Simulation summary

When NiGaZn2 (#123) (+1% biaxial strain in the (001) plane) is calculated with DFT-PBE, the lattice constant a is 2.768 Å, the lattice constant c is 7.585 Å, the density is 7.405 g/cm³, the mean distance to the nearest neighbour is 2.588 Å, the shortest distance from Ni to its first shell of neighbours is 2.527 Å and the longest distance from Ni to its first shell of neighbours is 2.768 Å.